the gas-phase insertion RhH(CO)4 + SiHCl → Rh(SiH2Cl)(CO)4 by ωB97X-D3(BJ) => distance in the product between the formerly bonded Rh and H atoms 3.24 Å, Mayer bond order of the broken Rh-H bond in the product 0.00, distance between the newly bonded Rh and Si atoms in the product 2.37 Å, MBO of the newly formed Rh–Si bond in the product 0.81, distance between the newly bonded Si and H atoms in the product 1.48 Å, MBO of the newly formed Si–H bond in the product 0.94